Simulation summary

Formula, Space group, Case, Theory, Theoretical band gap [eV]
Sr₃Au₂Sn, "P4/mmm, No. 123", "(101) surface plane, 7.2 Å film", SOGGA, 0.0
LaZnAl, "Pnma, No. 62", "(100) surface plane, 11.5 Å film", HISS, 0.0
MgH₂OCl₂, "Pnma, No. 62", "(100) surface plane, 13.2 Å film", N12-SX, 6.2
ZrTi2Te6, P-31m, -, M06-SX, 0.0
HfZrZn4, -, "(100) film, about 8 Å thick ({11-20} on the underlying hexagonal axes), with Hg for the outermost Zn", PBEsol, 0.0
LaGa₂Si₂, "P3̄m1, No. 164", "(101̄1) surface plane, 13.0 Å film", mBEEF, 0.0
Ba₂Zn₃GaSn₄, "P4̄m2, No. 115", -, SOGGA11, 0.0
NbRhNi, Amm2, "(100) surface, 13.5 Å film", HSE06, 0.0
Fe2CoNi3, P-3m1, -, PBEsol, 0.0
Zr₈C₂SO, "C2/m, No. 12", -, rev-vdW-DF2, 0.0
Al₃BNP₃, "P1, No. 1", -, rSCAN, 0.6
Zr₅FePt₂, "Pbam, No. 55", "(100) surface plane, 10.7 Å film", HISS, 0.0
YbPb, "P4/mmm, No. 123", "(110) surface plane, 7.5 Å film", PBEsol, 0.0
TaRhNiZn, "I4̄m2, No. 119", -, r²SCAN+rVV10, 0.0
Y₅Sn₃, "I4/mcm, No. 140", "(101) surface plane, 13.5 Å film", r2SCAN, 0.0
YCo₂BGe, "I4mm, No. 107", -, HSE06, 0.0